DFT results

Calculations on Pb incorporated on the Sn sublattice (Pb_Sn) in hafnium tin telluride (HfSnTe4) (space group P3m1, no. 156) (1 in 4) with LDA (remark: doubtful: it includes the strain energy of another functional's geometry) yield a substitution energy of 0.58 eV.
Calculations on Se substituting for P (site 1 of 2) in In6P2As3Sb (space group P1) (1 in 4) with r²SCAN (remark: doubtful) yield a substitution energy of -0.14 eV.
With r²SCAN+rVV10, we obtain for Cs incorporated on the Ra sublattice (Cs_Ra) in radium aluminum telluride (RaAl2Te4) (space group I422, no. 97) (1 in 4) a substitution energy of 2.71 eV.
With GGA-PBEsol, we obtain for In incorporated on the Tl sublattice (In_Tl) in sodium silver thallium fluoride (Na2AgTlF6) (space group R3, no. 146) (1 in 4) a substitution energy of -2.79 eV.